Q: What does r²SCAN give for monoclinic Pb₂TiRuO₆ in Pm, no. 6?
A: The calculated band gap is 0.22 eV.

Task: estimate the HSE12s result for tetragonal MnPt₇Si₂ in I4/mmm, no. 139 (remark: not the ground state).
Answer: calculated band gap 0.00 eV

Q: What does HSEsol give for the (001) surface of orthorhombic V₁₁Pt in Immm, no. 71 (12.4 Å slab)?
A: The calculated band gap is 0.00 eV.

Q: What does HSE06 give for orthorhombic silicon mononitride in Pnnm, no. 58?
A: The calculated band gap is 2.67 eV.

Q: What does HSE06 give for the (100) surface of orthorhombic SrIn₂Bi in Pmmn, no. 59 (4.9 Å slab)?
A: The calculated band gap is 0.00 eV.

Task: estimate the r2SCAN0 result for monoclinic Cs₃KNa₂As₂ in C2/m, no. 12.
Answer: calculated band gap 1.29 eV

Q: What does LC-ωPBE give for tetragonal Cd₂GeTe₄ in I4̄2m, no. 121?
A: The calculated band gap is 6.24 eV.

Q: What does HSE06 give for the (11-20) surface of K2Na2HgAs2 in R-3m (10.6 Å film)?
A: The calculated band gap is 1.16 eV.